{"compound": "MgHg₃S₄", "space_group": "P3m1, no. 156", "system": "under +2.25% shear between [11̄00] and [0001]", "method": "PBEsol0", "calculated minimum direct band gap [eV]": 1.556}
{"compound": "BiSb₃Se₆", "space_group": "Cm, no. 8", "method": "r2SCAN+D3(BJ)", "calculated minimum direct band gap [eV]": 0.433}
{"compound": "cubic cadmium(II) sulfide", "space_group": "F4̄3m, no. 216", "system": "+1% (110) biaxial strain, out-of-plane dimension fixed", "method": "GGA-PBEsol", "calculated minimum direct band gap [eV]": 0.942, "experiment": "unstrained CdS (sphalerite, F-43m): band gap 2.42 eV (298 K)"}
{"compound": "Ca₂HfOS₃", "space_group": "Immm, no. 71", "method": "LAK", "calculated minimum direct band gap [eV]": 2.085}
{"compound": "Rb₂HgSe", "space_group": "Fm3̄m, no. 225", "method": "M06-SX", "calculated minimum direct band gap [eV]": 2.728}
{"compound": "In₂Ga₅P₇", "space_group": "R3m, no. 160", "method": "HSE", "calculated minimum direct band gap [eV]": 1.844}
{"compound": "B₂NP", "space_group": "P4̄m2, no. 115", "system": "P = 2 GPa", "method": "TASK", "calculated minimum direct band gap [eV]": 0.733}
{"compound": "CdBi₂HfO₆", "space_group": "R3, no. 146", "method": "DFT-LDA", "calculated minimum direct band gap [eV]": 3.145}